First-principles data

Calculations on the reaction O-H* + Ru(tmm)(CO)3 → O-Ru(CO)3(tmm·H)* (Ru(tmm)(CO)3 = tricarbonyl(trimethylenemethane)ruthenium) at a full inhibitor layer of 1,3-dimethylimidazol-2-ylidene (bound by IMe + H* → C5H9N2*; 0.7 per nm²) on methylated amorphous SiO2 (a model of SiOCH), with 2.8 Si-CH3 and 1.4 OH per nm² (1.45 nm² cell, gas at 10 Pa) with transition-state theory on rev-vdW-DF2//r²SCAN+rVV10 (remark: not checked against measurements; from a constrained structure, not a true saddle; one patch of a glass that a learned potential made; the product can fall back, so it assumes a further step that takes 1 s; the slab may have a lower form; the true top may be higher; with estimated vibrations) yield a log10 of the net rate per site in s⁻¹ at 150 °C, for this reaction in the absence of competing ones of -11.5, a log10 of the net rate per site in s⁻¹ at 250 °C, for this reaction in the absence of competing ones of -12.0 and a log10 of the net rate per site in s⁻¹ at 350 °C, for this reaction in the absence of competing ones of -12.3.

Calculations on the reaction O-H* + HfCl4 → O-HfCl3* + HCl at a full inhibitor layer of bis(dimethylamino)dimethylsilane (bound by SiMe2(NMe2)2 + H* → SiC4H12N* + C2H7N; 2.0 per nm²) on β-Si3N4(0001) with 6.0 OH and 6.0 NH per nm² (1.50 nm² cell, gas at 10 Pa) with transition-state theory on optB88-vdW//r²SCAN+rVV10 (remark: not checked against measurements; the slab has a lower form; with estimated vibrations) yield a log10 of the net rate per site in s⁻¹ at 150 °C, for this reaction in the absence of competing ones of -7.8, a log10 of the net rate per site in s⁻¹ at 250 °C, for this reaction in the absence of competing ones of -6.5 and a log10 of the net rate per site in s⁻¹ at 350 °C, for this reaction in the absence of competing ones of -5.7.